Simulation summary

Within r2SCAN, tetragonal Y$_5$Rh$_4$Pt (space group P4/mmm) is found to have an unscreened free-electron (Drude) plasma energy of 4.60 eV, an unscreened plasma energy (minimum over polarisation directions) of 4.16 eV, a lowest plasmon energy of 11.41 eV, a Q$_{LSP}$ (−ε′/ε″) at 633 nm of 0.52, a solar-weighted absorptance of an optically thick sample of 39 % and a VLT (10 nm film) of 46 %.